Relaxed structures from a DFT study of interstitial Si near the interface of SiO2 on Si3N4

They can include metastable forms and reference structures, such as a clean host or a free molecule. Learned potentials proposed many of the starting structures, and made any amorphous part.

A periodic cell (H11N81O75Si98, charge +1, net moment 1 μB), relaxed in r2SCAN:
265
Lattice="11.3 0 0 0 11.3 0 0.0291 0.0511 25.4063" pbc="T T T"
O 6.297 10.143 0.128
Si 6.865 8.623 0.231
N 1.788 6.465 0.318
Si 3.205 9.729 0.296
O 10.496 10.584 0.322
O 8.992 5.896 0.353
N 10.714 7.862 0.411
Si 9.626 2.246 0.677
O 4.986 5.924 0.777
N 4.177 8.363 0.803
O 11.075 2.944 0.932
N 1.664 9.264 0.86
Si 1.144 2.01 1.042
Si 6.119 4.799 1.061
N 3.767 11.146 1.078
N 8.29 3.088 1.268
Si 3.473 3.822 1.298
Si 5.501 10.908 1.27
Si 10.007 6.61 1.388
N 6.256 1.036 1.607
O 2.551 2.53 1.65
N 5.082 3.511 1.707
N 9.26 0.867 1.837
N 6.623 7.963 1.818
Si 1.523 6.122 1.937
Si 10.614 11.118 1.88
N 11.202 5.498 1.98
Si 7.765 1.589 2.061
N 0.666 0.881 2.213
N 2.715 4.955 2.317
N 7.106 5.277 2.412
Si 5.024 8.41 2.359
Si 1.296 9.18 2.556
Si 5.509 2.157 2.709
Si 8.032 3.887 2.778
N 5.197 10.049 2.791
Si 7.395 6.918 2.929
N 9.151 7.099 2.884
H 10.264 9.044 2.933
N 10.977 9.764 2.861
Si 3.748 11.011 2.867
N 1.474 7.531 3.056
N 7.067 2.546 3.398
Si 10.978 4.599 3.427
H 3.626 6.869 3.452
N 2.374 10.172 3.495
N 4.296 1.258 3.622
N 0.881 3.416 3.73
N 9.491 3.826 3.712
N 4.401 7.473 3.677
Si 0.703 1.689 3.82
Si 2.386 4.232 3.829
H 9.69 1.719 4.057
N 10.481 1.27 4.488
Si 9.661 6.704 4.517
N 11.163 5.977 4.626
N 6.83 7.352 4.569
N 2.425 5.657 4.717
Si 1.34 6.901 4.697
N 1.946 1.122 4.903
N 3.432 3.505 4.984
Si 3.509 1.842 5.088
N 8.455 5.53 5.11
Si 5.249 7.183 5.137
Si 1.895 10.691 5.081
H 7.385 2.466 5.162
Si 9.032 3.986 5.428
N 0.362 10.37 5.725
Si 10.336 0.281 5.812
N 9.26 7.767 5.83
N 8.021 2.708 5.937
Si 3.313 4.967 5.94
Si 7.788 6.812 5.909
N 4.871 5.642 6.022
H 5.613 10.711 6.123
N 1.843 7.681 6.196
N 3.079 10.112 6.214
H 10.894 4.916 6.32
N 8.942 10.693 6.289
N 5.075 8.261 6.533
N 10.195 4.244 6.622
N 4.154 1.478 6.675
Si 3.359 8.486 6.758
Si 4.381 11.061 6.826
Si 9.289 9.072 6.868
N 10.824 0.813 7.347
N 2.28 5.151 7.349
Si 5.779 5.237 7.439
N 7.005 6.519 7.392
Si 0.405 10.597 7.442
Si 7.429 2.468 7.516
N 6.013 3.489 7.681
Si 1.818 6.764 7.711
N 7.697 9.15 7.732
Si 7.985 10.882 7.746
Si 6.339 8.11 7.83
N 6.772 0.839 7.917
N 10.734 9.249 7.946
Si 4.623 2.47 8.072
Si 10.257 3.757 8.216
N 0.609 3.137 8.261
N 3.18 7.644 8.29
N 1.664 0.132 8.364
Si 0.576 1.472 8.461
N 8.895 2.707 8.458
N 4.354 10.634 8.525
Si 1.951 4.076 8.616
N 3.256 3.102 8.875
N 4.899 5.515 8.866
N 0.525 6.843 8.891
Si 5.65 0.285 9.211
N 8.882 11.179 9.187
Si 0.168 8.48 9.252
Si 4.313 7.005 9.426
Si 2.785 10.558 9.354
N 5.657 8.104 9.458
Si 9.341 1.498 9.569
N 10.219 4.764 9.618
H 5.287 4.97 9.629
N 4.935 1.708 9.723
N 1.686 9.271 9.766
N 11.011 1.384 9.977
H 9.357 4.742 10.143
N 1.73 4.822 10.18
Si 0.233 5.675 10.21
N 6.489 10.613 10.299
Si 3.558 2.501 10.455
Si 8.062 11.177 10.677
Si 5.962 9.077 10.831
N 10.851 8.657 10.875
N 8.362 1.603 10.967
N 3.856 6.556 11.028
H 8.781 6.969 11.042
N 2.183 1.63 11.192
Si 0.504 1.251 11.417
Si 2.954 5.1 11.354
Si 1.141 9.13 11.367
Si 2.761 0.063 11.583
N 3.859 3.668 11.677
N 11.169 6.239 11.845
Si 9.938 7.495 11.775
O 7.153 8.742 11.923
N 4.571 9.133 11.904
N 1.125 10.768 12.112
N 8.797 10.799 12.225
Si 3.783 7.659 12.332
N 2.026 8.048 12.401
Si 9.012 1.236 12.481
N 10.676 1.744 12.639
O 2.247 5.452 12.79
Si 1.15 6.632 12.941
O 3.593 0.054 12.975
O 5.73 4.78 12.995
Si 7.574 9.926 13.02
N 6.253 11.064 13.024
Si 4.776 10.261 13.235
Si 4.618 3.602 13.256
N 9.574 8.155 13.312
O 5.443 2.252 13.528
H 10.194 8.953 13.512
O 8.064 1.7 13.715
N 4.658 7.085 13.775
Si 0.655 10.469 13.839
Si 6.538 1.172 13.955
Si 6.024 6.006 13.99
O 7.472 6.774 13.986
O 1.256 3.065 14.132
Si 0.049 2.017 14.175
O 0.835 6.92 14.518
O 0.677 0.57 14.593
O 3.645 3.752 14.596
Si 8.443 7.954 14.584
O 1.578 9.479 14.695
N 7.606 9.46 14.686
N 4.836 9.637 14.847
Si 4.516 7.996 15.242
O 10.281 2.438 15.278
Si 2.288 3.273 15.39
O 6.14 5.214 15.406
O 6.391 0.579 15.468
Si 1.529 8.046 15.48
Si 6.296 10.24 15.63
O 3.056 7.696 15.843
O 9.219 7.792 15.984
O 2.425 1.814 16.149
O 5.639 7.496 16.329
O 1.535 4.318 16.436
O 10.506 5.747 16.832
Si 6.32 6.061 16.769
Si 10.262 2.069 16.859
O 0.799 8.257 16.889
O 8.758 1.622 17.148
O 0.086 0.97 17.203
O 6.135 10 17.228
Si 1.697 0.896 17.335
O 7.835 6.181 17.329
Si 9.348 6.795 17.256
Si 0.256 4.668 17.437
O 1.964 10.578 17.486
O 10.658 3.36 17.714
O 5.478 5.254 17.843
Si 1.209 9.265 18.119
O 4.679 2.858 18.331
Si 7.967 1.835 18.537
O 7.273 3.302 18.579
Si 5.823 10.815 18.608
O 4.37 0.214 18.723
O 6.829 0.744 18.67
O 2.261 1.635 18.663
O 9.723 7.497 18.677
O 11.084 9.729 18.736
Si 5.797 3.961 18.753
O 0.679 5.194 18.889
Si 3.824 1.701 19.088
O 2.084 8.4 19.196
Si 9.984 8.853 19.554
O 9.049 1.51 19.683
O 8.549 9.559 19.755
O 6.024 9.876 19.915
O 5.722 4.593 20.228
O 3.826 6.558 20.215
Si 0.75 5.003 20.501
Si 2.506 7.479 20.491
O 3.921 2.145 20.635
O 1.833 3.821 20.709
Si 7.363 9.851 20.841
O 1.316 6.462 20.974
Si 4.819 5.611 21.107
O 10.612 8.758 21.055
Si 8.966 1.005 21.221
O 10.65 4.56 21.255
Si 3.121 3.249 21.503
O 7.665 11.336 21.468
O 10.238 0.079 21.586
O 2.894 8.484 21.71
O 8.944 2.427 22.002
O 3.961 4.551 21.994
O 5.782 6.541 21.982
O 7.255 8.721 21.997
Si 10.839 9.98 22.132
Si 10.035 3.562 22.428
O 1.117 10.286 22.363
O 2.643 2.435 22.789
Si 6.805 7.412 22.867
O 11.268 2.674 22.959
Si 2.186 9.223 22.952
O 8.091 6.498 23.265
O 10.12 9.482 23.487
Si 1.387 2.918 23.654
O 9.33 4.334 23.672
O 1.436 4.602 23.725
O 1.269 8.154 23.768
O 3.666 6.546 23.982
O 3.219 9.836 24.054
Si 8.325 5.365 24.415
N 6.103 7.787 24.384
Si 2.53 5.494 24.548
H 9.539 1.797 24.716
O 1.475 1.862 24.885
O 6.911 4.767 24.996
Si 4.691 7.165 25.116
Si 9.954 9.268 25.075
O 3.35 4.23 25.157
O 8.437 8.88 25.344
Si 1.068 7.986 25.358

A periodic cell (H11N81O75Si98), relaxed in r2SCAN:
265
Lattice="11.3 0 0 0 11.3 0 0.0291 0.0511 25.4063" pbc="T T T"
O 6.298 10.137 0.121
Si 6.87 8.62 0.242
N 1.782 6.457 0.318
Si 3.209 9.709 0.276
O 10.5 10.595 0.326
O 8.968 5.923 0.373
N 10.71 7.864 0.427
Si 9.626 2.25 0.678
O 4.989 5.921 0.788
N 4.18 8.356 0.809
N 1.664 9.258 0.84
O 11.082 2.941 0.914
Si 1.15 2.009 1.046
N 3.768 11.137 1.046
Si 6.12 4.798 1.077
N 8.297 3.097 1.28
Si 3.474 3.823 1.307
Si 5.5 10.912 1.256
Si 9.999 6.617 1.407
N 6.258 1.04 1.594
O 2.553 2.533 1.664
N 5.082 3.512 1.714
N 9.257 0.87 1.834
N 6.625 7.965 1.83
Si 1.518 6.123 1.94
Si 10.613 11.127 1.886
N 11.194 5.5 1.984
Si 7.765 1.593 2.062
N 0.664 0.887 2.214
N 2.709 4.958 2.314
N 7.104 5.277 2.429
Si 5.025 8.416 2.367
Si 1.294 9.182 2.54
Si 5.51 2.154 2.706
Si 8.033 3.887 2.794
N 10.976 9.765 2.849
N 5.193 10.06 2.777
Si 3.74 11.018 2.844
Si 7.393 6.919 2.946
N 9.148 7.101 2.902
H 10.262 9.048 2.937
N 1.471 7.536 3.048
N 7.066 2.541 3.4
Si 10.974 4.61 3.439
H 3.62 6.89 3.468
N 2.368 10.183 3.465
N 4.288 1.262 3.6
N 0.876 3.426 3.73
N 9.489 3.837 3.726
N 4.406 7.484 3.686
Si 0.698 1.697 3.822
Si 2.381 4.243 3.83
H 9.691 1.771 4.083
N 10.473 1.272 4.474
Si 9.659 6.708 4.539
N 11.164 5.986 4.631
N 6.832 7.349 4.579
N 2.43 5.674 4.707
Si 1.341 6.914 4.699
N 1.947 1.128 4.885
N 3.427 3.517 4.977
Si 3.507 1.853 5.071
N 8.46 5.533 5.14
Si 1.896 10.696 5.062
H 7.401 2.461 5.183
Si 5.251 7.189 5.152
Si 9.045 3.992 5.451
N 0.356 10.375 5.689
Si 10.328 0.291 5.807
N 9.258 7.775 5.838
N 8.05 2.699 5.945
Si 3.303 4.98 5.944
Si 7.787 6.822 5.931
N 4.864 5.652 6.037
H 5.649 10.739 5.976
N 1.839 7.701 6.188
N 3.107 10.111 6.155
N 8.94 10.695 6.285
H 10.917 4.902 6.354
N 5.085 8.28 6.529
N 4.186 1.483 6.627
N 10.216 4.226 6.638
Si 3.367 8.494 6.747
Si 4.44 11.06 6.733
Si 9.286 9.081 6.878
N 10.822 0.816 7.335
N 2.239 5.163 7.322
N 6.998 6.54 7.408
Si 0.4 10.595 7.405
Si 7.454 2.469 7.529
Si 5.782 5.25 7.457
N 6.043 3.506 7.666
Si 1.808 6.777 7.706
N 7.691 9.159 7.728
Si 7.986 10.888 7.749
N 6.777 0.844 7.884
Si 6.328 8.133 7.859
N 10.734 9.258 7.935
Si 4.642 2.486 8.026
Si 10.277 3.73 8.236
N 1.688 0.114 8.259
N 0.629 3.114 8.287
N 3.194 7.628 8.266
N 4.414 10.613 8.412
Si 0.595 1.444 8.467
N 8.914 2.682 8.482
Si 1.958 4.089 8.608
N 3.311 3.181 8.817
N 4.916 5.541 8.888
N 0.511 6.863 8.875
Si 5.649 0.288 9.171
Si 0.187 8.508 9.249
Si 2.827 10.532 9.213
N 8.844 11.168 9.205
Si 4.312 7.025 9.45
N 5.632 8.148 9.48
Si 9.366 1.461 9.596
N 4.926 1.715 9.646
N 10.235 4.761 9.614
H 5.283 4.98 9.649
N 1.725 9.263 9.705
N 11.029 1.288 9.967
H 9.385 4.723 10.159
N 1.751 4.859 10.159
Si 0.24 5.694 10.198
N 6.448 10.656 10.319
Si 3.573 2.543 10.4
Si 8.03 11.188 10.71
N 10.905 8.721 10.879
Si 5.874 9.143 10.878
N 8.44 1.588 11.018
N 2.167 1.667 10.962
H 8.793 7.101 11.036
N 3.856 6.591 11.057
Si 2.908 0.144 11.286
Si 1.22 9.155 11.34
Si 0.581 1.123 11.387
Si 2.964 5.117 11.36
N 3.867 3.671 11.665
N 11.161 6.27 11.812
Si 9.971 7.571 11.777
N 4.452 9.239 11.899
O 7.026 8.754 11.984
N 1.398 10.76 12.009
N 8.712 10.746 12.247
Si 3.765 7.726 12.355
N 2.01 8.041 12.422
O 3.945 0.506 12.451
Si 9.08 1.148 12.533
N 10.792 1.504 12.669
O 2.218 5.431 12.783
Si 1.128 6.621 12.938
O 5.61 4.866 13.039
Si 7.437 9.962 13.058
N 6.163 11.098 13.134
Si 4.578 3.608 13.284
N 9.636 8.16 13.345
Si 4.499 10.427 13.309
H 10.29 8.893 13.612
O 8.117 1.687 13.728
O 5.532 2.381 13.676
N 4.639 7.198 13.812
Si 2.022 10.503 13.78
Si 6.57 1.205 14.002
Si 5.975 6.092 14.012
O 7.456 6.809 14.002
Si 0.268 1.659 14.178
O 1.535 0.669 14.277
O 0.927 3.116 14.404
O 0.776 6.869 14.512
O 3.494 3.684 14.554
Si 8.451 7.991 14.574
O 0.992 9.494 14.586
N 7.608 9.476 14.701
N 4.863 9.758 14.952
O 10.446 1.282 15.263
Si 4.451 8.138 15.267
O 6.078 5.312 15.436
Si 1.335 8.124 15.404
O 6.48 0.642 15.541
Si 2.161 3.345 15.456
O 2.911 7.964 15.691
Si 6.349 10.299 15.653
O 9.202 7.85 15.996
O 2.292 1.966 16.366
O 5.452 7.542 16.434
O 1.589 4.528 16.461
Si 10.272 1.819 16.771
O 10.54 3.39 16.839
Si 6.231 6.145 16.806
O 10.474 5.868 16.912
O 0.731 8.291 16.886
O 8.765 1.538 17.207
Si 0.151 4.639 17.267
Si 9.283 6.883 17.284
O 6.276 10.037 17.272
O 7.754 6.306 17.359
Si 1.688 0.97 17.54
O 1.936 10.635 17.487
O 0.089 1.103 17.68
O 5.464 5.251 17.874
Si 1.204 9.291 18.088
O 4.746 2.837 18.388
Si 8.001 1.849 18.584
O 7.327 3.33 18.576
Si 5.901 10.812 18.644
O 9.663 7.557 18.719
O 4.435 0.188 18.761
O 6.854 0.781 18.812
Si 5.844 3.972 18.771
O 11.11 9.748 18.782
O 2.357 1.592 18.866
O 0.381 4.681 18.856
O 2.12 8.408 19.126
Si 3.935 1.675 19.179
Si 9.997 8.89 19.587
O 9.073 1.582 19.758
O 8.592 9.644 19.814
O 6.064 9.862 19.956
O 3.824 6.529 20.182
O 5.773 4.609 20.251
Si 0.696 4.851 20.425
Si 2.471 7.423 20.389
O 4.054 2.156 20.719
O 1.876 3.786 20.723
O 1.244 6.375 20.67
Si 7.39 9.872 20.892
Si 4.834 5.623 21.097
O 10.628 8.76 21.086
Si 8.973 1.018 21.275
O 10.654 4.504 21.315
O 7.674 0.052 21.537
Si 3.173 3.247 21.526
O 10.253 0.09 21.619
O 2.792 8.373 21.676
O 3.982 4.574 22.004
O 5.768 6.589 21.969
O 7.297 8.727 22.037
O 8.937 2.409 22.106
Si 10.85 9.987 22.154
O 1.132 10.274 22.384
Si 10.044 3.535 22.497
O 2.676 2.438 22.809
Si 6.814 7.41 22.876
Si 2.168 9.158 22.933
O 11.284 2.644 23.009
O 8.081 6.464 23.262
O 10.124 9.486 23.505
Si 1.415 2.91 23.67
O 9.36 4.333 23.737
O 1.449 4.596 23.727
O 1.235 8.113 23.76
O 3.671 6.544 23.994
O 3.227 9.753 24.026
Si 8.323 5.361 24.439
N 6.115 7.775 24.397
Si 2.536 5.49 24.555
H 9.521 1.797 24.722
O 1.513 1.853 24.899
O 6.909 4.757 25.011
Si 4.699 7.16 25.126
Si 9.957 9.275 25.09
O 3.357 4.228 25.164
Si 1.058 7.973 25.356
O 8.441 8.888 25.359

A periodic cell (H11N81O75Si98), relaxed in r2SCAN:
265
Lattice="11.3 0 0 0 11.3 0 0.0291 0.0511 25.4063" pbc="T T T"
O 6.307 10.164 0.099
Si 6.877 8.644 0.194
O 9.002 5.909 0.333
N 1.8 6.487 0.3
Si 3.223 9.75 0.275
O 10.496 10.609 0.312
N 10.725 7.881 0.388
Si 9.633 2.263 0.673
O 5 5.934 0.751
N 4.189 8.379 0.769
N 1.678 9.289 0.835
O 11.084 2.964 0.91
Si 1.151 2.03 1.038
Si 6.128 4.806 1.05
N 3.785 11.166 1.055
N 8.304 3.111 1.269
Si 3.482 3.843 1.29
Si 5.518 10.931 1.25
Si 10.018 6.628 1.365
N 6.275 1.056 1.597
O 2.559 2.554 1.639
N 5.09 3.525 1.694
N 9.268 0.887 1.827
N 6.636 7.984 1.775
Si 1.53 6.151 1.922
Si 10.622 11.143 1.874
N 11.212 5.52 1.956
Si 7.779 1.613 2.065
N 0.675 0.902 2.201
N 2.727 4.987 2.297
Si 5.036 8.429 2.321
N 7.114 5.295 2.392
Si 1.311 9.211 2.538
Si 5.522 2.175 2.702
Si 8.044 3.912 2.782
N 9.154 7.119 2.844
N 10.989 9.784 2.836
N 5.211 10.065 2.763
Si 7.398 6.94 2.892
H 10.278 9.064 2.922
Si 3.764 11.036 2.855
N 1.474 7.561 3.034
N 7.077 2.57 3.396
Si 10.989 4.628 3.41
H 3.627 6.87 3.362
N 2.386 10.204 3.472
N 4.312 1.282 3.606
N 4.396 7.476 3.602
N 0.892 3.449 3.698
N 9.508 3.853 3.704
Si 0.717 1.723 3.81
Si 2.39 4.271 3.812
H 9.72 1.828 4.08
N 10.496 1.32 4.47
Si 9.667 6.729 4.476
N 6.811 7.366 4.514
N 11.166 6.005 4.599
N 2.417 5.697 4.698
Si 1.337 6.94 4.687
N 1.968 1.162 4.871
N 3.426 3.548 4.958
Si 3.524 1.889 5.075
N 8.472 5.555 5.085
Si 5.218 7.191 5.075
Si 1.898 10.735 5.064
H 7.443 2.479 5.193
Si 9.075 4.027 5.438
N 9.246 7.819 5.736
N 0.357 10.43 5.678
Si 10.345 0.345 5.808
Si 7.788 6.854 5.844
N 8.098 2.73 5.944
Si 3.29 5.006 5.933
N 4.866 5.654 5.942
N 1.826 7.719 6.186
N 3.075 10.155 6.187
H 5.551 10.749 6.219
N 8.935 10.753 6.213
H 10.91 4.961 6.392
N 5.018 8.262 6.457
N 4.167 1.573 6.654
N 10.216 4.271 6.656
Si 3.327 8.539 6.762
Si 9.277 9.126 6.771
Si 4.303 11.154 6.874
N 2.247 5.193 7.342
Si 5.807 5.266 7.339
N 7.001 6.561 7.31
N 10.813 0.846 7.356
Si 0.421 10.621 7.407
Si 7.492 2.504 7.525
N 6.077 3.547 7.612
N 7.658 9.187 7.598
Si 1.771 6.821 7.719
Si 6.309 8.144 7.702
Si 7.979 10.906 7.67
N 10.693 9.273 7.833
N 6.82 0.895 7.856
Si 4.66 2.581 8.064
N 1.71 0.143 8.247
N 0.632 3.132 8.331
Si 10.286 3.743 8.252
N 3.112 7.712 8.328
Si 0.622 1.449 8.484
N 8.937 2.68 8.523
Si 1.975 4.103 8.632
N 4.297 10.829 8.564
N 4.878 5.528 8.728
N 3.285 3.141 8.9
N 0.485 6.954 8.89
Si 5.67 0.429 9.127
N 8.863 11.1 9.142
Si 0.027 8.592 9.234
N 5.607 8.131 9.276
Si 4.317 6.991 9.357
H 5.22 4.947 9.482
Si 9.39 1.392 9.584
N 10.239 4.823 9.594
Si 2.696 10.741 9.594
N 5.082 1.872 9.684
N 1.321 9.601 9.843
N 11.058 1.272 10.008
N 1.787 4.961 10.15
H 9.482 4.638 10.238
Si 0.242 5.76 10.175
N 6.409 10.66 10.2
Si 3.549 2.307 10.43
Si 5.372 9.372 10.396
Si 7.986 11.052 10.605
N 2.362 1.063 10.738
N 10.52 8.692 10.789
N 3.753 9.741 10.774
N 8.381 1.418 10.97
N 4.184 6.392 11.036
H 8.605 6.865 11.19
Si 0.632 0.942 11.407
Si 3.01 5.08 11.357
Si 0.711 9.342 11.4
N 3.699 3.511 11.748
N 11.116 6.266 11.794
Si 9.827 7.459 11.764
O 6.084 8.625 11.903
N 1.691 8.212 12.237
Si 3.233 8.998 12.249
N 8.293 10.54 12.222
N 0.871 10.755 12.335
Si 4.703 7.383 12.37
Si 8.891 1.002 12.511
N 10.554 1.53 12.65
O 2.295 5.603 12.732
Si 1.114 6.716 12.842
Si 6.919 9.811 12.965
O 5.759 4.548 13.137
N 5.665 10.975 13.171
Si 4.486 3.495 13.324
N 9.574 8.189 13.302
H 9.85 9.164 13.268
O 7.847 1.468 13.684
O 5.239 2.156 13.783
Si 4.129 10.379 13.819
N 5.127 6.897 13.933
Si 6.318 1.019 14.043
O 7.759 6.489 13.961
Si 1.453 10.813 13.968
O 2.956 0.188 14.112
O 1.134 2.893 14.097
Si 6.338 5.694 14.126
Si 11.182 1.863 14.178
O 0.75 6.886 14.429
Si 8.429 7.902 14.525
O 3.48 3.787 14.613
N 7.3 9.227 14.569
O 1.453 9.393 14.707
O 0.44 0.45 14.779
N 4.671 9.495 15.22
O 10.148 2.39 15.281
Si 4.559 7.79 15.32
Si 2.124 3.239 15.357
Si 1.504 7.943 15.405
O 6.335 0.394 15.557
O 6.457 5.025 15.579
O 3.022 7.396 15.561
Si 6.218 10.061 15.751
O 9.054 7.844 16.022
O 2.326 1.861 16.226
O 1.347 4.302 16.361
O 5.577 7.304 16.499
O 10.447 5.832 16.808
Si 10.162 2.065 16.866
Si 6.37 5.941 16.913
O 0.919 8.154 16.889
O 8.689 1.52 17.174
O 0.026 1.06 17.343
Si 9.296 6.854 17.29
Si 1.63 0.907 17.377
Si 0.119 4.677 17.393
O 6.268 9.866 17.366
O 1.919 10.585 17.419
O 7.829 6.194 17.548
O 10.43 3.432 17.659
O 5.452 5.103 17.89
Si 1.245 9.239 18.07
O 4.704 2.717 18.377
Si 7.955 1.755 18.584
O 2.267 1.534 18.731
O 7.282 3.227 18.651
O 9.744 7.533 18.697
O 11.121 9.713 18.69
Si 5.849 10.72 18.693
O 4.372 0.084 18.784
O 6.803 0.69 18.783
Si 5.791 3.838 18.819
O 0.615 5.132 18.851
Si 3.829 1.581 19.139
O 2.137 8.42 19.179
Si 10.027 8.885 19.555
O 9.071 1.453 19.701
O 8.598 9.6 19.786
O 6.054 9.819 20.024
O 3.853 6.537 20.195
O 5.717 4.517 20.275
Si 0.75 4.981 20.458
Si 2.533 7.468 20.458
O 3.92 2.09 20.671
O 1.845 3.805 20.672
O 1.33 6.447 20.899
Si 7.422 9.837 20.897
O 10.678 8.792 21.044
Si 4.825 5.585 21.107
Si 8.999 0.996 21.25
O 10.665 4.557 21.252
Si 3.118 3.231 21.493
O 7.715 11.316 21.541
O 10.297 0.106 21.606
O 2.915 8.457 21.694
O 8.956 2.433 21.998
O 3.939 4.546 21.992
O 5.798 6.529 21.96
O 7.341 8.686 22.025
Si 10.898 10.003 22.131
O 1.177 10.304 22.347
Si 10.05 3.563 22.426
O 2.638 2.438 22.789
Si 6.827 7.384 22.86
Si 2.225 9.219 22.933
O 11.28 2.671 22.954
O 8.101 6.458 23.247
O 10.17 9.501 23.476
Si 1.391 2.928 23.659
O 9.355 4.323 23.679
O 1.437 4.611 23.722
O 1.291 8.166 23.748
O 3.676 6.551 23.962
O 3.255 9.84 24.029
Si 8.338 5.348 24.413
N 6.115 7.79 24.358
Si 2.536 5.507 24.537
H 9.536 1.814 24.713
O 1.485 1.868 24.883
O 6.92 4.757 24.984
O 3.356 4.244 25.145
Si 4.702 7.176 25.095
Si 9.969 9.291 25.06
Si 1.082 8.008 25.34
O 8.446 8.898 25.285
